First-principles data

We ran rev-vdW-DF2 on a Ga2HfTi3(010) slab (Pmc2_1, #26) (8.3 Å thick) and found that its average DOS within approximately ±0.2 eV of the Fermi level is 1.600 states/eV per atom.
We ran DFT-r2SCAN on a neutral Cu vacancy in Cu3PS4 (P-43m) (32-atom cell) and found that its average DOS within approximately ±0.4 eV of the Fermi level is 0.358 states/eV per atom.
We ran MGGAC on Co3NiPd (R3m, #160) and found that its average DOS within approximately ±0.2 eV of the Fermi level is 0.874 states/eV per atom, its spin polarization around the Fermi energy is -67.30 % and its largest atomic spin magnetic moment is 1.981 Bohr magnetons.
We ran DFT-PBEsol on In3LaSc2 (P4/mmm, #123) and found that its average DOS within approximately ±0.2 eV of the Fermi level is 0.639 states/eV per atom, its Voigt–Reuss–Hill shear modulus is 27.26 GPa, its modulus of elasticity (Hill average) is 71.76 GPa, its C11 is 72.59 GPa, its C12 is 60.45 GPa and its C13 is 57.77 GPa.